DFT results

With PBEsol on rescaled r2SCAN geometries, we obtain for the O_i defect in nickel monosilicide (NiSi) [Pnma] (under 1 bar of O2, if no compound forms) (remark: not checked against measurements) a log10 of the solubility in O atoms per host atom (100 °C) of -6.1, a log10 of the solubility in O atoms per host atom (400 °C) of -5.6 and a log10 of the solubility in O atoms per host atom (800 °C) of -5.2. With r²SCAN, we obtain for interstitial O in Ta2C [P-3m1] (under 1 bar each of H2O and H2, if no compound forms) (remark: not checked against measurements) a log10 of the solubility in O atoms per host atom (100 °C) of -3.2, a log10 of the solubility in O atoms per host atom (400 °C) of -2.9 and a log10 of the solubility in O atoms per host atom (800 °C) of -2.5.